Computed values

## diffusion of the Al self-interstitial along the coincidence interface of RuAl(110) with Ti(0001), 10:18 surface cells in registry, relative rotation 5.3°, titanium strained by -2.2% and -4.2%
DFT-PBEsol results
remark: the same calculation in r2SCAN missed its lab check; an idealized interface; metastable, as the host can rebuild around the defect; the defect's lowest form includes an antisite, and might come apart
energy of the defect at the boundary minus that of the same defect in bulk RuAl: -2.68 eV